Computed values

Within revTPSS, MnPd [P4/mmm] is found to have a ΔHf of -0.34 eV/atom. Within r2SCAN meta-GGA, cubic Co16Si7Ta6 [Fm-3m] is found to have a ΔHf of -0.48 eV/atom. Li4Ni3Co(PO4)4 [Pm] was studied in PET-OMat corrected by r²SCAN+U, by classical dynamics at 300 K, where its linear thermal expansion coefficient at 300 K from molecular dynamics with a DFT-corrected potential equals 16.5 ×10⁻⁶ K⁻¹. The (100) face of cubic B6Co21W2 [Fm-3m] was studied in r2SCAN meta-GGA, where its surface energy equals 3.04 J/m2. NdZnAsO [P4/nmm] was studied in r2SCAN meta-GGA (remark: 4f moments left out), where its magnetic moment per atom equals 0.00 μ_B/atom. The (011) face of D011 Al3Ni (NM calculation) was studied in r2SCAN meta-GGA, where its WF equals 4.46 eV. rhombohedral AlCdSbSe [R3m] was studied in HSE06 hybrid DFT, where its calculated band-gap energy equals 1.24 eV. Within r2SCAN meta-GGA, the (311) face of orthorhombic Fe5Mn3 [Cmmm] is found to have a WF of 3.96 eV.